Computed values

- TaOBr3 in P42/m: r2SCAN meta-GGA mass density 4.45 g/cm3, ΔE vs. competing phases 5 meV per atom, cohesion energy 4.62 eV atom⁻¹
- Sc2Te3 in C2/m: optB86b-vdW mass density 5.36 g/cm3, ΔE vs. competing phases 14 meV per atom, total DOS at the Fermi energy 0.05 per eV per atom; vs expt.: Sc2Te3 (hexagonal): density 5.29 g/cm³ (298 K)
- HgGeSe in P21/m: r2SCAN+rVV10 mass density 8.02 g/cm3, ΔE vs. competing phases 70 meV per atom, cohesion energy 2.60 eV atom⁻¹, total DOS at the Fermi energy 0.09 per eV per atom
- PbIn2O4 in Pnma: r2SCAN+rVV10 mass density 8.84 g/cm3, cohesion energy 4.52 eV atom⁻¹
- MnV5O12 in C2/m: r2SCAN+U mass density 3.98 g/cm3, ΔE vs. competing phases 35 meV per atom
- Cs6TlGaSb4 in Cm: r2SCAN meta-GGA mass density 4.24 g/cm3, ΔE vs. competing phases 29 meV per atom, cohesion energy 2.13 eV atom⁻¹
- SnPo in Fm-3m: r2SCAN+rVV10 mass density 8.02 g/cm3, cohesion energy 3.10 eV atom⁻¹, total DOS at the Fermi energy 0.013 per eV per atom
- BaSi2 in I41/amd: r2SCAN meta-GGA mass density 4.15 g/cm3, ΔE vs. competing phases 71 meV per atom, cohesion energy 4.18 eV atom⁻¹, total DOS at the Fermi energy 0.33 per eV per atom; vs expt.: BaSi2 (orthorhombic BaSi2 type, Pnma): density 3.54 g/cm³